Task: estimate the SevenNet-l3i5 (machine-learned potential) result for Cs4AgAu3O4 in Fmm2.
Answer: aggregate shear-wave velocity VS 1.151 km/s and Debye temperature ΘD from the average sound velocity 125.8 K